Calculated properties

Q: What does GW (G₀W₀@r2SCAN) give for the (100) surface plane of Ca3 N2 (space group C2/m, #12) (4.9 Å thick film)?
A: The calculated minimum direct band gap is 1.447 eV.
Experiment gives bulk Ca3 N2 (α, anti-bixbyite, Ia-3) a band gap of 1.55 eV.

Task: estimate the GW (G₀W₀@r2SCAN) result for the (11$\bar{2}$0) surface plane of B1 N2 Sc1 (space group P3m1, #156) (6.1 Å thick film).
Answer: calculated minimum direct band gap 2.353 eV

Task: estimate the r2SCAN+D3(BJ)-ATM result for the (110) surface plane of Ga1 Li1 O2 (space group I$\bar{4}$2d, #122) (7.9 Å thick film).
Answer: calculated minimum direct band gap 3.271 eV
As measured, bulk Ga1 Li1 O2 (Pna21) has a band gap of 5.2 eV.

Task: estimate the rVV10 result for rocksalt SrS.
Answer: calculated minimum direct band gap 2.855 eV
In the lab, SrS (Fm-3m) shows a smallest direct gap of 4.83 eV (NaCl type, single crystal, 2 K, direct gap at X point).

Task: estimate the HSE06 result for the (11$\bar{2}$0) surface plane of Ca1 Cu2 S2 (space group P$\bar{3}$m1, #164) (3.8 Å thick film).
Answer: calculated minimum direct band gap 2.382 eV

Q: What does HISS give for the (010) surface of HgZnS2 (space group Cm) (5.9 Å film)?
A: The calculated minimum direct band gap is 2.851 eV.

Task: estimate the HISS result for the (11$\bar{2}$0) surface plane of ordered Cd$_{0.8}$Zn$_{0.2}$S (space group R3m, #160) (4.0 Å thick film).
Answer: calculated minimum direct band gap 3.606 eV

Q: What does sX-LDA give for In1 S6 Sb3 (space group Cmc2$_1$, #36)?
A: The calculated minimum direct band gap is 1.712 eV.

Task: estimate the HISS+SOC result for the (110) surface plane of Ba2 Nb2 O7 (space group C2/m, #12) (18.6 Å thick film).
Answer: calculated minimum direct band gap 6.308 eV

Q: What does HSE06 give for the (100) surface plane of Au1 Cl1 Cs1 F2 (space group C2/m, #12) (9.4 Å thick film)?
A: The calculated minimum direct band gap is 2.814 eV.

Task: estimate the HSE06 result for the (11-20) surface of NaAg2TlSe2 (space group P-3m1) (4.5 Å film).
Answer: calculated minimum direct band gap 2.086 eV

Task: estimate the HSE06 result for the (100) surface plane of Pb1 S5 Sn4 (space group I4, #79) (18.3 Å thick film).
Answer: calculated minimum direct band gap 1.598 eV